Q: What does HISS give for cubic perovskite LaFeO3 (remark: doubtful: it includes the strain energy of another functional's geometry)?
A: The relative energy vs. the P4/mbm polymorph is 46.15 meV atom⁻¹.